First-principles data

monoclinic K4O3 (space group C2/m) was studied in DFT-HSE06, where its theoretical E_gap equals 3.52 eV.
tetragonal SnCd3Li2Sb4 (space group P4/mmm) was studied in r2SCAN, for the best-conducting or the mean polarisation, where its lowest plasmon excitation energy (polarization-averaged or polarized along the best-conducting direction) equals 13.24 eV.
Within DFT-r2SCAN, tetragonal NdSrON (space group P4/mmm) is found to have a volumetric mass density of 6.34 g/cm3 and an energy above the lowest-energy combination of other phases of 71 meV per atom.
trigonal Zr2PTe2 (space group P-3m1) was studied in DFT-r2SCAN, where its ρph(300 K) along the most conductive axis equals 36.72 uOhm cm, its maximum-to-minimum directional resistivity ratio equals 21.89, its Ziman resistivity ρe-ph at T = 77 K (r²SCAN) equals 8.54 uOhm cm, its phonon-limited temperature coefficient of resistivity α (r2SCAN, 300 K) equals 0.365 % per K, its τ_Drude (300 K, r2SCAN) equals 7.8 fs and its ħω_p (r²SCAN) equals 3.42 eV.
Within an independent-particle absorption spectrum (r2SCAN, shifted to HSE06's gap), monoclinic UBa2O2Br2F4 (space group C2/m) is found to have an independent-particle electronic dielectric constant of 3.08, a difference in optical absorption threshold between polarizations of 1.06 eV and a theoretical absorption onset relative to the band gap of 1.36 eV.
Within DFT-r2SCAN, monoclinic TiNa2O3 (space group C2/c) is found to have an electronic contribution to the dielectric constant of 3.12, a lowest optical phonon frequency of -90 cm⁻¹ and a wavenumber of the highest vibrational mode at the Brillouin zone center with TO–LO splitting of 877 cm⁻¹.
Within DFT-r2SCAN, orthorhombic Sc2Ni2Se3 (space group Imm2) is found to have a low-frequency dielectric constant of 16.6.
hexagonal Ti2Bi2Po2S3 (space group P-6m2) (wavelength: 633, thickness: 10) was studied in DFT-r2SCAN, where its C* (CIE L*C*h) equals 15, its solar absorptance of a flat surface equals 28 %, its visible light transmittance of a film 10 nm thick equals 42 %, its width of the spectral range with hyperbolic behavior equals 0.19 eV and its absolute reflectance anisotropy between polarizations at 633 nm equals 44 points.
rhombohedral FeGdH6 (space group R-3m) was studied in DFT-r2SCAN, where its volumetric mass density equals 5.88 g/cm3, its energy above the lowest-energy combination of other phases equals 78 meV per atom and its E_coh per atom equals 3.10 eV/atom.
Within DFT-r2SCAN, monoclinic YB3O6 (space group C2) is found to have a low-frequency dielectric constant of 5.8.
ZrSiTe (space group P4/nmm) (wavelength: 633, thickness: 10) was studied in PBE, from the optical spectrum, where its ħω_p (Drude) equals 3.33 eV.
orthorhombic CuTlTe (space group Pnma) was studied in r2SCAN, of the electrons alone, where its birefringence equals 0.413 and its refractive index (RI) equals 4.522.
Within r2SCAN+rVV10, from the Fermi surface, CoTe2 (space group P-3m1) is found to have a ⟨ħω_p⟩ of 4.62 eV.
Within DFT-r2SCAN, D019 Mg0.25Cd0.75 (space group P63/mmc) is found to have a volumetric mass density of 7.16 g/cm3, an energy above the lowest-energy combination of other phases of -4 meV per atom, an E_coh per atom of 1.29 eV/atom and a Fermi-level density of states of 0.28 per eV per atom.
Li2O2 (space group P-6m2) was studied in DFT-HSE06, where its net magnetic moment μ equals 0.00 μB/atom.
Within DFT-r2SCAN, monoclinic Nb4Ag3RbO12 (space group Cm) is found to have an enthalpy of formation of -2.24 eV/atom.